- fluorinated monoclinic ZrO2(-111), with 18.0 F per nm², reaction Zr* + 4 F* + 2 HCOOH(g) → Zr vacancy + ZrF2(HCOO)2(g) + 2 HF(g) at a top Zr atom (originally bonded to 6 F; already out on the surface, 6.4 Å from its lattice site), in a rebuilt form of the surface, 1.33 nm² cell: ωB97M-V//r²SCAN+rVV10 (remark: r2SCAN+rVV10 missed its lab check on which materials etch; the surface has many rebuilt forms, and lower ones may exist; the surface is metastable, as it has a lower form) overall reaction energy per atom removed 2.87 eV